DFT results

Mg2Ni6B in Fm-3m, cubic | r2SCAN | average volume per atom: 11.2 Å³ per atom
Ta2MoOs in Fm-3m, cubic | r2SCAN | average volume per atom: 16.2 Å³ per atom